Crystal  Space group  Theory  Formation energy [eV/atom]
cubic LiTl<sub>2</sub>GaF<sub>6</sub> (lithium thallium gallium fluoride)  Fm-3m, cubic  PBE  -2.4
rhombohedral LuHf<sub>4</sub>O<sub>3</sub> (lutetium hafnium oxide)  R-3m, rhombohedral  HSE06  -2.0